Ba5LaO6 (barium lanthanum oxide) (C2/m, #12), (131) surface, top layer O, then Ba5LaO4; r2SCAN; specific surface energy: 0.41 J/m2
BaPd2O3 (barium palladium oxide) (I4_1/amd, #141), (101) surface, top layer half a layer of Pd, then BaO; r2SCAN; specific surface energy: 1.25 J/m2
CuNb3O8 (copper niobium oxide) (P2_1/c, #14), (10-2) surface, top layer O, then CuO; r2SCAN; specific surface energy: 0.91 J/m2
Ca3MoO6 (calcium molybdenum oxide) (R-3, #148), (21-34) surface, top layer Ca, then CaO3; r2SCAN; specific surface energy: 0.96 J/m2
TlGdTe2 (thallium gadolinium telluride) (R-3m, #166), (10-17) surface, top layer half a layer of Tl, then Te; r2SCAN+rVV10; specific surface energy: 0.43 J/m2
YCu2 intermetallic (Imma, #74), (001) surface, top layer 2 Cu, then Y; r2SCAN; specific surface energy: 1.43 J/m2
NbGe2 (niobium germanide) (P6_222, #180), (10-10) surface, top layer half a layer of Nb, then 2 Ge; r2SCAN; specific surface energy: 1.66 J/m2
Hg4Te2SeS (I-42m, #121), (102) surface, top layer Hg4Te2SeS, then Hg4Te2SeS; r2SCAN+rVV10; specific surface energy: 0.26 J/m2
Ba2Al7Si (barium aluminum silicide) (P-4m2, #115), (112) surface, top layer 2 Al, then Ba2Al3Si; r2SCAN; specific surface energy: 0.73 J/m2
Ba2Ta6O15(TeO3)2 (C2/m), (111) surface, ending in O over O, Te, O, Ba and O; r2SCAN; specific surface energy: 0.84 J/m2
Ga2AlN3 (Imm2), (010) surface, ending in GaN over AlN; r2SCAN; specific surface energy: 2.04 J/m2
Ba5B4O10F2 (C2/c, #15), (100) surface, top layer half a layer of Ba, then O; r2SCAN; specific surface energy: 0.75 J/m2
Ru2P (ruthenium phosphide) (Pnma, #62), (001) surface, top layer Ru, then P; r2SCAN; specific surface energy: 1.91 J/m2
BaCuO2(O2) (P-1, #2), (011) surface, top layer BaO, then O; r2SCAN; specific surface energy: 0.36 J/m2
UTeS (Pnma, #62), (100) surface, top layer U, then S; r2SCAN; specific surface energy: 0.72 J/m2
KBiSe2 (R-3m), (0001) surface, ending in half a plane of K over Se; r2SCAN+rVV10; specific surface energy: 0.58 J/m2
CuGeF6 (P-1), (010) surface, ending in F over 2 F; r2SCAN; specific surface energy: 0.22 J/m2
SrMgSn intermetallic (Pnma, #62), (100) surface, top layer Sr, then Mg; r2SCAN; specific surface energy: 0.72 J/m2
Ti5Si4 (titanium silicide) (Pnma, #62), (010) surface, top layer Si, then Ti; r2SCAN; specific surface energy: 1.91 J/m2
alpha-Zr2N2S, (10-10) surface, top layer half a layer of S, then ZrN; r2SCAN; specific surface energy: 1.50 J/m2
TbCu4Ag intermetallic (F-43m, #216), (100) surface, top layer half a layer of Ag, then 2 Cu; r2SCAN; specific surface energy: 1.50 J/m2
AgP15 (silver phosphide) (P-1, #2), (1-10) surface, top layer AgP3, then 2 P; r2SCAN+rVV10; specific surface energy: 0.24 J/m2
fluorite-type NiSi2, (110) surface, top layer NiSi2, then NiSi2; r2SCAN; specific surface energy: 1.22 J/m2
Zn2Ge2AsP3 (C2, #5), (001) surface, top layer half a layer of As, then Zn; r2SCAN; specific surface energy: 0.92 J/m2
Sr2Sn intermetallic (Pnma, #62), (101) surface, top layer Sr, then Sn; r2SCAN; specific surface energy: 0.78 J/m2
Mg2NbRh3 intermetallic (P-3m1, #164), (10-10) surface, top layer MgRh, then NbRh; r2SCAN; specific surface energy: 2.00 J/m2
Sr3Al2N4 (strontium aluminum nitride) (Pnna, #52), (010) surface, top layer half a layer of SrAl, then N; r2SCAN; specific surface energy: 1.23 J/m2
brownmillerite Sr2Fe2O5 (Ima2, #46), (110) surface, top layer half a layer of Fe, then SrO; r2SCAN+U; specific surface energy: 1.20 J/m2
BiGe4Te5 (Immm, #71), (013) surface, top layer half a layer of Te, then Ge; r2SCAN+rVV10; specific surface energy: 0.34 J/m2
AgBiF4 (P4/mmm), (100) surface, ending in half a plane of AgF2 over BiF2; r2SCAN; specific surface energy: 0.41 J/m2
Y3CoSi3 (yttrium cobalt silicide) (C2/m, #12), (20-1) surface, top layer Y, then Y and YSi; r2SCAN; specific surface energy: 1.04 J/m2
double perovskite Sr2AlTaO6 (Fm-3m), (111) surface, ending in half a plane of Al over SrO3; r2SCAN; specific surface energy: 1.87 J/m2